formula & case & theory & remark & result \\
\hline
Si–O bond cleavage in Si(OH)$_{2}$F-OSi(OH)$_{3}$ (a cluster model of SiO$_{2}$) by HF in aqueous solution & 1 additional explicit water molecule(s), etchant 1 mol/L, associative pathway & ωB97M-V/C-PCM//B3LYP-D4 & this method missed its lab check & G$_{rel}$ of the reactant complex (RC) at 25 °C, with the infinitely separated reactants set to zero 20.2 kJ mol⁻¹; ΔG‡(TS1) vs. separated reactants (Si–F formation + H transfer, 25 °C) 54.0 kJ mol⁻¹; ΔG(INT1, adduct) at 25 °C relative to separated reactants 45.7 kJ mol⁻¹; Gibbs free energy of the second intermediate (adduct) relative to the separated reactants at 25 °C 20.1 kJ mol⁻¹; G$_{rel}$ of the 3rd TS (2 H transfers, T = 25 °C, separated reactants as reference) 61.1 kJ mol⁻¹; G$_{rel}$ of the 3rd intermediate (adduct, T = 25 °C, zero at isolated reactants) 35.3 kJ mol⁻¹ \\
the reaction MoOCl4* + B* → MoOCl3* + BCl* on Mo(321) precovered with 16.2 B per nm² & 1.11 nm² cell & harmonic transition-state theory on r2SCAN+rVV10//rev-vdW-DF2 & the same calculation in rev-vdW-DF2 missed its lab check on clean surfaces' barriers; it may split as it lands; the surface itself rearranges; the search may have missed a lower arrangement of the layer; may be too fast, as any rise to the separated fragments isn't counted & common logarithm of the rate constant of the forward reaction in s⁻¹ per site, at 200 °C and unit coverages -1.3; common logarithm of the rate constant of the forward reaction in s⁻¹ per site, at 300 °C and unit coverages 1.2; common logarithm of the rate constant of the forward reaction in s⁻¹ per site, at 400 °C and unit coverages 2.9 \\